With DFT-LDA, we obtain for triclinic CuCoCl3I in P1 a net magnetic moment of 0.66 μB/atom.